Computed values

According to HSE06-D3(BJ)//r2SCAN+rVV10, the reaction Ga* + Cl* + CF3COOH(g) → Ga(CF3COO)* + HCl(g) at a top Ga atom (originally bonded to 3 N and 2 Cl) on GaN(0001) with 75 % Cl coverage relative to top-layer Ga (1.05 nm² cell) (remark: not checked against measurements; the polar slab has an unscreened field) has a reaction energy for uptake of the ligand of -0.51 eV.

At the ωB97M-V//r2SCAN+rVV10 level, the reaction Zn* + TMEDA(g) → Zn(TMEDA)* (TMEDA = tetramethylethylenediamine) at the added Zn atom (originally bonded to 5 F) on ZnF2(110) + 1 ZnF2 unit (1.65 nm² cell) (remark: not checked against measurements) shows a reaction energy for uptake of the ligand of -2.54 eV.

According to r2SCAN+rVV10, the reaction Hf(OCH3)* + F* + CH3OH(g) → Hf(OCH3)2* + HF(g) at a top Hf atom (originally bonded to 6 F; already out on the surface, 6.3 Å from its lattice site) on fluorinated monoclinic HfO2(-111), with 18.3 F per nm² (in a rebuilt form of the surface, 1.31 nm² cell) (remark: not checked against measurements; includes a rearrangement of the surface; the surface has many rebuilt forms, and lower ones may exist; the surface is metastable, as it has a lower form) has a reaction energy for uptake of the ligand of 0.17 eV.

At the rev-vdW-DF2//r2SCAN+rVV10 level, the reaction La(dmae)* + Cl* + Hdmae(g) → La(dmae)2* + HCl(g) (dmae = 2-dimethylaminoethoxide) at a top La atom (originally bonded to 8 Cl) on (10-10) facet of LaCl3 (1.96 nm² cell) (remark: not checked against measurements) shows a reaction energy for uptake of the ligand of -0.01 eV.

At the HSE06-D3(BJ)//r2SCAN+rVV10 level, the reaction Hf(C2H5)3* + F* + Zn(C2H5)2(g) → Hf(C2H5)4* + ZnF(C2H5)(g) at a top Hf atom (originally bonded to 6 F) on amorphous-state HfOF2 (1.39 nm² cell) (remark: not checked against measurements; one site of one small amorphous model) shows a reaction energy for uptake of the ligand of 1.73 eV.

According to RPBE//r2SCAN+rVV10, the reaction Mn(OiPr)* + Cl* + iPrOH(g) → Mn(OiPr)2* + HCl(g) at a top Mn atom (originally bonded to 5 Cl) on (10-14) facet of MnCl2 (1.58 nm² cell) (remark: not checked against measurements) has a reaction energy for uptake of the ligand of 0.98 eV.

According to RPBE//r2SCAN+rVV10, the reaction Fe* + F* + HBr(g) → FeBr* + HF(g) at a top Fe atom (originally bonded to 5 F) on 5-fold site on the FeF3(01-12) surface (1.33 nm² cell) (remark: not checked against measurements; a state may be metastable) has a reaction energy for uptake of the ligand of 0.06 eV.

At the r2SCAN+rVV10 level, the reaction CuCl2* + NH3(g) → CuCl2(NH3)* at a top Cu atom (originally bonded to 3 O) on bare (111) facet of CuO (1.39 nm² cell) (remark: not checked against measurements; a state may be metastable; r2SCAN+rVV10 distorts this crystal's cell) shows a reaction energy for uptake of the ligand of -0.35 eV.